Q: What does HSE06+D3 give for KH11C6O2 (space group P-1)?
A: The computed band-gap energy is 6.54 eV.

Q: What does hybrid DFT (HSE06) give for K₂Ba₂Te₃ (space group I2₁3)?
A: The computed band-gap energy is 2.98 eV.

Q: What does r2SCANh give for CdP2 (space group Pna21)?
A: The computed band-gap energy is 2.12 eV.
Measurements on CdP2 (phase not stated) find a band gap of 2.02 eV.

Task: estimate the hybrid DFT (HSE06) result for lead metaborate (space group Pbcn).
Answer: computed band-gap energy 4.67 eV